First-principles data

| Compound | Symmetry | System | Method | Result |
|---|---|---|---|---|
| ZnInSnN₃ | Cc, No. 9 | - | PET-OMAD-S (machine-learned potential) | compression modulus 136 GPa |
| Al₅Zn | Pmma, No. 51 | - | PBEsol | average volume per atom 16.0 Å³ per atom |
| Sc2HfN3 | P-3m1 | - | r2SCAN | a-axis length 3.187 Å; cell parameter along the c axis 7.816 Å; crystal density 7.499 g/cm^3; average nearest-neighbor distance 2.234 Å |
| SrLaBiZrO₆ | R3, No. 146 | - | PBEsol | formation energy -2.85 eV atom⁻¹ |
| SmTi₂AlN | P4/mmm, No. 123 | - | PBEsol | magnetic moment 1.23 μB per atom |
| Nb₄FeCu₃ | P4/mmm, No. 123 | - | LDA | density of states within about 0.2 eV of the Fermi energy 1.056 states/eV per atom |
| Hg₄SSeTe₂ | C2/m, No. 12 | - | r2SCAN | density of states within about 0.2 eV of the Fermi energy 0.536 states/eV per atom |
| Ge₂Si | I4/mmm, No. 139 | started as MoSi2 type | r2SCAN | average volume per atom 18.9 Å³ per atom |